Simulation summary

DFT-HSE06 predicts that CuRb5Se3 in P-62m, no. 189 (+1% biaxial strain in the (11-20) plane) has a calculated minimum vertical band gap of 1.354 eV.